According to DFT (PBEsol), CGeSi4 (P3m1) has an elastic constant C33 of 250.3 GPa, an elastic constant C44 of 54.42 GPa, a Poisson's ratio (Hill average) of 0.272, a Vickers hardness (empirical estimate) of 7.920 GPa, a longitudinal speed of sound in a polycrystal of 7.207 km/s and a transverse speed of sound in a polycrystal of 4.034 km/s.
According to DFT (PBEsol), hexagonal Ti₄C₂GeAl (No. 187) has an elastic constant C33 of 295.8 GPa, an elastic constant C44 of 125.7 GPa, a Poisson's ratio (Hill average) of 0.194, a longitudinal speed of sound in a polycrystal of 8.014 km/s, a transverse speed of sound in a polycrystal of 4.939 km/s and an elastic Debye temperature of 684.5 K.
At the GFN1-xTB (tight binding) level, trigonal Ge₃Si₂C (No. 156) shows an elastic constant C33 of 165.8 GPa, an elastic constant C44 of 31.01 GPa, a Poisson's ratio (Hill average) of 0.403, a Vickers hardness (empirical estimate) of 2.684 GPa, a longitudinal speed of sound in a polycrystal of 5.241 km/s and a transverse speed of sound in a polycrystal of 2.113 km/s.
According to DFT (PBEsol), tetragonal InGa₂AlSb₄ (No. 82) has an elastic constant C33 of 74.57 GPa, an elastic constant C44 of 35.32 GPa, a Poisson's ratio (Hill average) of 0.266, a Vickers hardness (empirical estimate) of 4.177 GPa, a longitudinal speed of sound in a polycrystal of 4.046 km/s and a transverse speed of sound in a polycrystal of 2.285 km/s.
According to DFT (PBEsol), tetragonal Ir₂ZnAl (No. 123) has an elastic constant C33 of 364.5 GPa, an elastic constant C44 of 137.1 GPa, a Drude plasma energy (mean over directions) of 6.714 eV, a Drude plasma energy (in the basal plane) of 6.901 eV, a Drude plasma energy (along c) of 6.325 eV and a resistivity times mean free path, ρλ (mean over directions) of 11.11 10⁻¹⁶ Ω m².
At the HSE06 hybrid DFT level, rhombohedral Ba₂Au₃ (No. 166) shows an elastic constant C33 of 35.26 GPa, an elastic constant C44 of 17.92 GPa, a Poisson's ratio (Hill average) of 0.317, a longitudinal speed of sound in a polycrystal of 2.437 km/s, a transverse speed of sound in a polycrystal of 1.262 km/s and an elastic Debye temperature of 131.5 K.
According to DFT (PBEsol), tetragonal Mo₂Ru₃Al (No. 123) has an elastic constant C33 of 332.3 GPa, an elastic constant C44 of 155.5 GPa, a Drude plasma energy (mean over directions) of 6.611 eV, a Drude plasma energy (in the basal plane) of 7.331 eV, a Drude plasma energy (along c) of 4.859 eV and a resistivity times mean free path, ρλ (mean over directions) of 6.324 10⁻¹⁶ Ω m².
According to DFT (PBEsol), LaNiGe (I41md) has an elastic constant C33 of 152.8 GPa, an elastic constant C44 of 27.22 GPa, a Poisson's ratio (Hill average) of 0.352, a longitudinal speed of sound in a polycrystal of 4.380 km/s, a transverse speed of sound in a polycrystal of 2.095 km/s and an elastic Debye temperature of 256.6 K.